{"formula": "bilayer with PtS₂ on top of SnS", "xc": "HSE06 with r2SCAN's spin-orbit shift", "calculated energy gap of the bottom layer [eV]": 2.13, "calculated energy gap of the top layer [eV]": 2.62}
{"formula": "bilayer with WTeS on top of Mo₀.₅W₀.₅S₂", "xc": "HSE06 with r2SCAN's spin-orbit shift", "calculated energy gap of the bottom layer [eV]": 2.05, "calculated energy gap of the top layer [eV]": 1.65}
{"formula": "bilayer with MoTe₂ on top of MgPSe₃", "xc": "HSE06 with r2SCAN's spin-orbit shift", "calculated energy gap of the bottom layer [eV]": 3.04, "calculated energy gap of the top layer [eV]": 1.37}
{"formula": "bilayer with CdPSe₃ on top of In2Se3-tet", "xc": "HSE06 with r2SCAN's spin-orbit shift", "calculated energy gap of the bottom layer [eV]": 1.50, "calculated energy gap of the top layer [eV]": 2.37}